r²SCAN, against HSE06's band edges gives In on Si's site in SrSiO3 in Pm-3m an acceptor level above the VBM of 0.65 eV and a distance of the deepest charge transition level from the closer band edge of 0.65 eV.
a hydrogen-like model (on r²SCAN's band mass) predicts that tellurium-site phosphorus (PTe) in BeTe (beryllium telluride) in No. 216 (remark: a hydrogen-like estimate) has an acceptor level above the VBM of 0.13 eV and a distance of the deepest charge transition level from the closer band edge of 0.13 eV.